Computed values

LaNiN3 (Cmmm, orthorhombic) was studied in r2SCAN, where its ε2^inter(3 eV) equals 5.7 and its ε2^inter(5 eV) equals 3.8. Within r2SCAN, Sr2RuRhGe2 (P-4m2) is found to have an ε2^inter(0.5 eV) of 1.3, an ε2^inter(0.75 eV) of 6.8, an ε2^inter(1 eV) of 27, an ε2^inter(1.25 eV) of 24, an ε2^inter(1.5 eV) of 19 and an ε2^inter(2 eV) of 13. Within r2SCAN, CaMg6Cu6 (Immm, orthorhombic) is found to have an ε2^inter(3 eV) of 6.6 and an ε2^inter(5 eV) of 3.2. Within r2SCAN+rVV10, CuSbTe (Pnma, orthorhombic) is found to have an ε2^inter(0.5 eV) of 7.4, an ε2^inter(0.75 eV) of 14, an ε2^inter(1 eV) of 13, an ε2^inter(1.25 eV) of 11, an ε2^inter(1.5 eV) of 13 and an ε2^inter(2 eV) of 14. Within r2SCAN, Co7Ni (Fm-3m, cubic) is found to have an ε2^inter(3 eV) of 19 and an ε2^inter(5 eV) of 3.9. ScFeB4 (Pbam, orthorhombic) was studied in r2SCAN, where its ε2^inter(0.5 eV) equals 47, its ε2^inter(0.75 eV) equals 34, its ε2^inter(1 eV) equals 20, its ε2^inter(1.25 eV) equals 20, its ε2^inter(1.5 eV) equals 19 and its ε2^inter(2 eV) equals 17. Within r2SCAN, PtCuAl2 (Fm-3m, cubic) is found to have an ε2^inter(0.5 eV) of 18, an ε2^inter(0.75 eV) of 15, an ε2^inter(1 eV) of 13, an ε2^inter(1.25 eV) of 7.8, an ε2^inter(1.5 eV) of 3.4 and an ε2^inter(2 eV) of 18. Ta2WTe6 (C2/m, monoclinic) was studied in r2SCAN+rVV10, where its ε2^inter(0.5 eV) equals 34, its ε2^inter(0.75 eV) equals 16, its ε2^inter(1 eV) equals 9.7, its ε2^inter(1.25 eV) equals 6.9, its ε2^inter(1.5 eV) equals 5.4 and its ε2^inter(2 eV) equals 9.9. Within r2SCAN, RhPtGa4 (I41/amd) is found to have an ε2^inter(3 eV) of 9.3 and an ε2^inter(5 eV) of 3.9. Ba2Pd3In4Sn (P-4m2) was studied in r2SCAN, where its ε2^inter(3 eV) equals 8.2 and its ε2^inter(5 eV) equals 4.8. Nb2Ir2In (P4/mbm, tetragonal) was studied in r2SCAN, where its ε2^inter(0.5 eV) equals 47, its ε2^inter(0.75 eV) equals 28, its ε2^inter(1 eV) equals 28, its ε2^inter(1.25 eV) equals 33, its ε2^inter(1.5 eV) equals 34 and its ε2^inter(2 eV) equals 30. Within r2SCAN, L12 Cu3Au (Pm-3m, cubic) is found to have an ε2^inter(0.5 eV) of 100, an ε2^inter(0.75 eV) of 35, an ε2^inter(1 eV) of 14, an ε2^inter(1.25 eV) of 5.9, an ε2^inter(1.5 eV) of 3.0 and an ε2^inter(2 eV) of 8.3.